Computed values

Q: What does r2SCAN+rVV10 on rescaled rev-vdW-DF2 geometries give for B_W in W(110) (site depth 4.4 Å) (structural relaxation displaces boron from the site) (remark: the same calculation in rev-vdW-DF2 missed its lab check on pure metals)?
A: The reaction energy of B-for-W substitution by BH3 gas, with 3/2 H2(g) and solid W as by-products is 1.85 eV.

Task: estimate the r2SCAN+rVV10 result for the reaction [C5H7O2]* + Ru(tmm)(CO)3 → [C5H7O2]Ru(tmm)(CO)2* + CO (Ru(tmm)(CO)3 = tricarbonyl(trimethylenemethane)ruthenium) at a full inhibitor layer of acetylacetone (enol) (bound by Hacac + OH* → C5H7O2* + H2O; 3.3 per nm²) on amorphous HfO2 with 6.7 OH/nm² (1.19 nm² periodic slab model) (remark: not checked against measurements; one patch of a glass that a learned potential made).
Answer: ETS relative to the separated reactants 1.82 eV, activation energy from the adsorbed state 2.36 eV, energy of the adsorbed products relative to the separated reactants 1.34 eV and net reaction energy with reactants and products at infinite separation 1.42 eV

Q: What does r2SCAN meta-GGA give for an O atom (bonded to 2 In and 1 Zn; 3.71 Å from the defect) at an O vacancy holding one H (charge +1; as H on metal; the missing O was bonded to 2 In and 1 Zn; nearest metals In at 1.9 Å, In at 2.2 Å, Zn at 3.0 Å, Ga at 3.2 Å and In at 3.7 Å) in amorphous 3:1:1 indium-gallium-zinc oxide (remark: such values missed their lab check; a learned potential made the glass; includes a lasting rearrangement of the glass)?
A: The ¹⁷O quadrupole coupling C_Q (eQV_zz/h) is 4.41 MHz and the asymmetry parameter of the nuclear quadrupole interaction is 0.57.

Q: What does ωB97X-D3(BJ) give for gaseous InH(NMe3)⁻ (doublet, in loosely held pieces, anion of: hydrido(trimethylamine)indium) (remark: the ion is at best metastable)?
A: The minimum interatomic separation between In and H is 1.881 Å and the In–N separation is 4.314 Å.

Q: What does harmonic transition-state theory on optB88-vdW//rev-vdW-DF2 give for the reaction MoH(Cp)* → MoH* + (Cp)* on Si-terminated tetragonal MoSi2(112) (remark: the same calculation in rev-vdW-DF2 missed its lab check on barriers; no saddle, and the path may rise further)?
A: The log₁₀ of the forward rate constant kf (s⁻¹) at 200 °C is -3.3, the log₁₀ of the forward rate constant kf (s⁻¹) at 300 °C is -0.4 and the log₁₀ of the forward rate constant kf (s⁻¹) at 400 °C is 1.5.

Q: What does ωB97M-V//ωB97X-D3(BJ) give for gaseous Ir(PH3) (name: (phosphine)iridium) (remark: a ground state's spin is unsure)?
A: The Ir(6s) character of the attached electron's orbital at the anion's equilibrium geometry is 38 %, the Ir(5d) character of the attached electron's orbital at the anion's equilibrium geometry is 15 %, the P(3s) character of the attached electron's orbital at the anion's equilibrium geometry is 10 %, the P(3p) character of the attached electron's orbital at the anion's equilibrium geometry is 10 %, the proportion of the added electron's orbital lying outside the occupied shells of the free atoms at the optimized anion geometry is 26 % and the excess-electron orbital RMS radius (optimised anion) is 2.6 Å.

Q: What does DD-r2SCAN give for a Pd substitutional (PdSi) in diamond cubic silicon (Fd-3m) (N↑ − N↓ equivalent to 1 μB at q = +1 and 0 μB at q = 0) (remark: the spin is unsure; other motions may carry the capture; the carrier changes its orbital on the way; such barriers missed their lab check, and real ones can be far lower)?
A: The Marcus barrier for electron capture in charge state +1 is 0.60 eV.

Q: What does rev-vdW-DF2 give for the band of the N-H stretch of hydrogen-bonded NH2 bonded to Al (one mode per cell) at the reacting site after the step N-H* + HfCl4 → N-HfCl3* + HCl on AlN(10-10) passivated with one NH2 group on every outermost Al and one H atom on every outermost N (slab model with a cell area of 0.9 nm²) (remark: not checked against measurements; the product may have lower forms)?
A: The IR intensity per cell from the dynamic dipole normal to the surface is 1.2 km/mol.

Q: What does r2SCAN + harmonic transition-state theory give for O(i) migration in hexagonal Ru (ruthenium) (P6_3/mmc) (along [001], the fastest diffusion direction) (remark: this method missed its lab check on diffusivities; reaching this path from the most stable site may cost more)?
A: The log₁₀ D (D in m²/s) at 100 °C is -21.9, the log₁₀ D (D in m²/s) at 400 °C is -15.0, the log₁₀ D (D in m²/s) at 800 °C is -11.8, the diffusion Ea (local Arrhenius slope, 400 °C) is 1.14 eV and the log₁₀[D₀/(m² s⁻¹)] at 400 °C is -6.5.

Task: estimate the HSE06 on r2SCAN geometries result for an H atom (neighbours Zn at 1.80 Å (which has 3 O), Zn at 1.83 Å (3 O), Zn at 1.99 Å (3 O); nearest O at 2.68 and 2.71 Å; H at 2.27 Å) at an O vacancy holding two H (charge +1; as two H on metals; the missing O was bonded to 1 In and 3 Zn; nearest metals Zn at 1.8 Å, Zn at 1.9 Å, Zn at 2.1 Å, In at 2.6 Å and Ga at 3.2 Å) in amorphous 1:1:4 indium-gallium-zinc oxide (remark: a learned potential made the glass; this form is never the stable one in HSE06).
Answer: isotropic hyperfine constant A_iso of ¹H 299 MHz, smallest-magnitude principal value of the ¹H hyperfine tensor 297 MHz, ¹H hyperfine interaction along the principal axis of second-strongest coupling 297 MHz and strongest principal hyperfine coupling to the hydrogen-1 nucleus 304 MHz

Q: What does r2SCAN meta-GGA give for the 11 O atoms (those within 4 Å of the defect) at interstitial H (charge -1; as H on metal; nearest metals Zn at 1.6 Å, In at 2.0 Å, Zn at 2.5 Å, Zn at 2.5 Å and Ga at 3.0 Å) in amorphous-phase InGaZnO4 (remark: not checked against measurements; a learned potential made the glass; usually not the lowest form at this charge; without the cell's charged background, about 0.2 eV higher per unit of positive charge)?
A: The average initial-state O 1s BE shift vs. the same atoms in the defect-free cell is -0.20 eV.

Task: estimate the LAK + Landauer transport result for the bcc Mo(110) / about 10 Å of melt-quenched W5Si3 / bcc Mo(110) junction (the lowest in energy of 3 small samples, listed from the bottom up, close-packed rows parallel) (remark: the same calculation in r2SCAN missed its lab check on sharp joins of pure metals; a learned potential made the glass; the film is partly ordered).
Answer: specific resistance 3.00 fΩ m², mean probability of electron backscattering at the interface 77.0 % and area-normalized Landauer conductance 0.2569 ×10¹⁵ S/m²

Q: What does harmonic transition-state theory on optB88-vdW//rev-vdW-DF2 give for C2H4_ads → CH2CH_ads + H_ads on silicon-terminated tetragonal WSi2(112) (remark: the same calculation in rev-vdW-DF2 missed its lab check on barriers)?
A: The log₁₀ of the forward rate constant kf (s⁻¹) at 200 °C is 1.3, the log₁₀ of the forward rate constant kf (s⁻¹) at 300 °C is 3.3, the log₁₀ of the forward rate constant kf (s⁻¹) at 400 °C is 4.7, the log10 of the backward rate constant in site⁻¹ s⁻¹ at 300 °C and unit coverages is 3.5 and the log10 of the probability of reaction per surface impingement from the gas at 300 °C is -2.4.

Q: What does r2SCAN+rVV10 give for Sn-doped anatase TiO2 (2 Sn replacing Ti per 8 f.u.) (space group C2/m, single quasi-random configuration, relaxed stress-free cell) (remark: not checked against measurements)?
A: The smallest lattice constant is 3.806 Å, the second-longest lattice constant is 3.825 Å, the longest lattice parameter is 9.826 Å, the volume per formula unit is 35.76 Å^3 and the largest deviation of an atom from its ideal position is 0.13 Å.

Task: estimate the r2SCAN-D4//ωB97X-D3(BJ) result for the gas-phase dissociative ionization e⁻ + Pt(MeCp)Me2 → Pt(MeCp)Me⁺ + CH3 + 2 e⁻ (remark: not checked against measurements).
Answer: thermodynamic energy threshold E_thr at 0 K 9.20 eV

Q: What does RPBE//rev-vdW-DF2 give for the decomposition of surface-bound CH3C(CH3)NC(CH3)(O)O to surface-bound CH3C(CH3)NC(CH3)O and oxygen adatom on Cu(111) (remark: not checked against measurements)?
A: The ΔE_rxn (species adsorbed separately) is 0.17 eV.